α-cristobalite SiO2(101) with 4.9 single silanols per nm², band of the Hf-O stretch of OH bonded to Hf (mixed with the bend of OH bonded to Hf; the lower in wavenumber of 2 such; 2 modes per cell) at the reacting site before the step Hf-O-H* + ZrCl4 → Hf-O-ZrCl3* + HCl (earlier: HfCl4 binds at O-H and loses Cl as HCl, then H2O replaces the grafted group's Cl with OH, releasing HCl (three times)), 1.6 nm² cell by rev-vdW-DF2 (remark: not checked against measurements) → infrared intensity (per cell, field normal to the surface) 5.2 km/mol